PBE+U run on BaTmCo4O7 (Cc, #9) finished: E_form = -2.14 eV atom⁻¹
DFT (PBE) run on CoNiSi4 (R-3m) (remark: doubtful: it includes the strain energy of another functional's geometry) finished: E_form = -0.42 eV atom⁻¹
DFT-LDA run on Ni3Ru4 (C2/m, #12) (remark: doubtful: it includes the strain energy of another functional's geometry) finished: E_form = 0.13 eV atom⁻¹
DFT-LDA run on Mo3WSe8 (Imm2, #44) (remark: doubtful: it includes the strain energy of another functional's geometry) finished: E_form = -0.66 eV atom⁻¹
PBE+D3(BJ) run on Na2Bi2O3Se (Imm2, #44) finished: E_form = -1.02 eV atom⁻¹
DFT (PBE) run on WSnSe4, atomically thin sheet (remark: doubtful: it includes the strain energy of another functional's geometry) finished: E_form = -0.26 eV atom⁻¹
DFT (PBE) run on Cd4MnTe5 (Imm2, #44) finished: E_form = -0.39 eV atom⁻¹
optB88-vdW run on Ge2SSe (R-3m) finished: E_form = -0.37 eV atom⁻¹
DFT-LDA run on Sn4CGe3 (Amm2, #38) finished: E_form = 0.42 eV atom⁻¹
PBE+D4 run on BiSe (P63/mmc) (remark: doubtful: it includes the strain energy of another functional's geometry) finished: E_form = -0.17 eV atom⁻¹; vs experiment: BiSe (P-3m1): formation enthalpy = -48.1 kJ/mol (298.15 K, direct synthesis calorimetry)
DFT (PBEsol) run on MgHgSe2 (R-3m, #166) finished: E_form = -0.60 eV atom⁻¹
DFT (PBEsol) run on CdHgSeTe (P3m1, #156) finished: E_form = -0.28 eV atom⁻¹